Simulation summary

DFT-LDA predicts that layered hexagonal (held flat) GaN with Zn on 16.7% of the cation sites and Ti on 16.7% of the cation sites (clamped to the wurtzite phase's (0001) plane at -2% biaxial strain, one quasi-random Ga32Zn8Ti8N48 cell) (remark: not checked against measurements) has a lattice constant a of 3.117 Å and a cell parameter c of 5.157 Å. r2SCAN meta-GGA predicts that wurtzite ZnO with Na on 16.7% of the cation sites and Y on 16.7% of the cation sites (stress-free, one quasi-random Zn32Na8Y8O48 cell) (remark: not checked against measurements) has a lattice constant a of 3.403 Å and a cell parameter c of 5.173 Å.